DFT results

DFT (r2SCAN) predicts that a TaMoSi(10$\bar{1}$0) slab (P$\bar{6}$2m) (film 11.9 angstroms in thickness) has a surface energy of 2.9 J/m².

rVV10 gives an ultrathin sheet of ordered TiS$_{0.5}$Te$_{1.5}$ (Pm) (2-layer stack) (remark: doubtful) a work function of 5.1 eV.